First-principles data

Compound	Symmetry	Case	Theory	Remark	Result
Rh7Mg4As6	#229	Zn(Mg) defect, 1 out of 8	AM05	doubtful: it includes the strain energy of another functional's geometry	substitutional energy 1.13 eV
Ba2H2BrCl3	Pm	-	PET-MAD-S 1.6 (machine-learned potential)	-	cell volume per atom 26.0 Å^3/atom
PdN2O6	-	nanosheet	DFT-LDA	-	calculated largest gap near E_F 1.487 eV; calculated energy of the lowest unoccupied state relative to the highest occupied state 1.487 eV
Pd2ScMg2	#164	Zn(Mg) defect, 1 out of 12	DFT-LDA	-	electronic density of states near the Fermi level (within about 0.4 eV) 0.545 states/eV per atom
Cr4W	#87	-	r2SCAN meta-GGA	-	unit cell dimension a 6.507 Å; unit cell dimension c 2.916 Å
NiCu3Te4	#215	-	HSE06 hybrid DFT	-	calculated bandgap 0.00 eV
MnNi2Al3	P4/mmm	Hg substituting for Al (13-fold site), 1 in 12	HISS	-	electronic density of states near the Fermi level (within about 0.4 eV) 0.252 states/eV per atom; degree of spin polarisation around E_F 0.53 %; net magnetic moment of the simulation cell (spin only) 15.63 μ_B; highest spin moment of any atom 4.327 μ_B
Ir3Ti2Ca	#123	-	DFT (PBEsol)	-	elastic stiffness coefficient c33 267.3 GPa; elastic stiffness coefficient c44 65.99 GPa; Voigt-Reuss-Hill Poisson ratio ν_VRH 0.296; polycrystalline longitudinal elastic wave velocity v_l 4.570 km/s; transverse sound velocity v_t of the polycrystalline aggregate 2.460 km/s; elastic Debye temperature θ_D 323.2 K
Zn5Zr4Hf	#123	-	r2SCAN meta-GGA	-	formation energy per atom -0.31 eV per atom
Pb4SSe2Te (11-20) surface	#160	10.8 Å thin film	DFT (PBEsol)	-	IP 4.59 eV
In2CaAs2O7	#155	-	DFT (PBEsol)	-	formation energy per atom -1.65 eV per atom
Ca8As5S	I-4	neutral Ca vacancy (site 1 of 2), 28-atom cell	DFT-LDA	-	electronic density of states near the Fermi level (within about 0.4 eV) 0.035 states/eV per atom
NiLaO6At	#149	neutral O(i) defect, supercell size: 27 atoms	DFT (PBEsol)	-	calculated largest gap near E_F 0.267 eV
Al3Cu4Ir3 (100) surface	#10	11.3 Å thin film	DFT (PBEsol)	-	E_surf 2.03 J/m²
NiIr2 (110) surface	#71	13.0 Å thin film	HSE06 hybrid DFT	-	electronic density of states near the Fermi level (within about 0.2 eV) 0.722 states/eV per atom
Cu3Au	#194	Ni(Cu) defect, 1 out of 18	optB88-vdW	-	electronic density of states near the Fermi level (within about 0.4 eV) 0.342 states/eV per atom